First-principles data

SiCl₃ adsorbed on the Si-terminated NiSi₂(111) surface
functional: r2SCAN+rVV10//rev-vdW-DF2
remark: the same calculation in rev-vdW-DF2 missed its lab check
formation energy (against HCl(g), SiH4(g) and H2(g)): -3.50 eV